{"formula": "pyrophyllite dehydroxylate (Al2Si4O11)", "case": "Na at an interstitial site", "xc": "the study of a defect (r2SCAN+rVV10, against HSE06's band edges, with one trapped carrier's self-interaction removed)", "E_form (mid-gap Fermi level, growth conditions favoring the defect) [eV]": 0.00, "formation energy of the interstitial with the Fermi level at midgap, referenced to the pure element [eV]": -1.48}
{"formula": "orthorhombic ZrO2", "sg": "Pca2_1", "case": "Sb on the Zr site", "xc": "the study of a defect (r2SCAN, against HSE06's band edges)", "E_form (mid-gap Fermi level, growth conditions favoring the defect) [eV]": 0.54, "formation energy of the defect on its preferred site (Fermi level at midgap, most favourable chemical potentials) [eV]": 0.54}
{"formula": "orthorhombic Mo3Y2O12", "sg": "Pba2", "case": "Sr on the Y site", "xc": "the study of a defect (r2SCAN, against HSE06's band edges, with one trapped carrier's self-interaction removed)", "E_form (mid-gap Fermi level, growth conditions favoring the defect) [eV]": 1.23}
{"formula": "orthorhombic ZnGeN2", "sg": "Pna2_1", "case": "Al at an interstitial site", "xc": "the study of a defect (r2SCAN, against HSE06's band edges)", "E_form (mid-gap Fermi level, growth conditions favoring the defect) [eV]": 5.44, "formation energy of the interstitial with the Fermi level at midgap, referenced to the pure element [eV]": 2.85}
{"formula": "Ca6Ge2O", "sg": "P21/c", "case": "interstitial C", "xc": "the study of a defect (r2SCAN, against HSE06's band edges)", "E_form (mid-gap Fermi level, growth conditions favoring the defect) [eV]": 0.39, "formation energy of the interstitial with the Fermi level at midgap, referenced to the pure element [eV]": -0.07}
{"formula": "zincblende InP", "case": "Ge on the P site", "xc": "the study of a defect (r2SCAN+rVV10, against HSE06's band edges)", "E_form (mid-gap Fermi level, growth conditions favoring the defect) [eV]": 0.83}
{"formula": "SnGe3Te4", "sg": "R3m", "case": "interstitial Cl", "xc": "the study of a defect (r2SCAN+rVV10, against HSE06's band edges)", "E_form (mid-gap Fermi level, growth conditions favoring the defect) [eV]": 1.18, "formation energy of the interstitial with the Fermi level at midgap, referenced to the pure element [eV]": -0.42}
{"formula": "wurtzite ZnSe", "sg": "P63mc", "case": "Ag on Zn's site", "xc": "the study of a defect (r2SCAN, against HSE06's band edges, with one trapped carrier's self-interaction removed)", "E_form (mid-gap Fermi level, growth conditions favoring the defect) [eV]": 0.23}